Computed values

| crystal | symmetry | case | method | result |
|---|---|---|---|---|
| Zr2NbAu | P4/mmm | (110) surface, 4.8 Å film | HSE03 | E_vac − EF 4.0 eV |
| orthorhombic SnGe2Si5 | Pmm2, No. 25 | neutral point defect V_Ge (site 1 of 2), 32-atom supercell, referenced to the pure elements | r2SCAN | ΔEf 2.1 eV |
| MgYPt4Al2 | - | (11-20) slab, ≈9-Å-thick layer with the outermost Mg substituted by Li, indices in the ordered crystal's lattice basis | HSE06 | calculated band gap 0.0 eV |
| rhombohedral Ba2RhNi | R3m, No. 160 | neutral point defect V_Ni, 28-atom supercell, referenced to the pure elements | r2SCAN | ΔEf 0.9 eV |
| orthorhombic Pd5NiGeSi2(010) | Amm2, No. 38 | 11.3 Å thick layer | HSE03 | calculated band gap 0.0 eV |
| CoAuCu4Sn6 | P-3m1 | (10-10) surface, 7.1 Å film | r2SCAN | mean density of states in a window of roughly ±0.2 eV centred on EF 0.640 states/eV per atom |
| trigonal Y6MnAs2 | P31m, No. 157 | point defect P_As, site fraction 1/6 | PBEsol | lattice constant a 7.770 Å; unit-cell parameter c 4.101 Å; mean dopant-site bond length (CN = 9) 3.048 Å; change in cell volume per atom -0.716 % |
| orthorhombic Sr7TaO8 | Fmm2, No. 42 | near pair | HSE06 | calculated largest energy gap near the Fermi level 3.325 eV |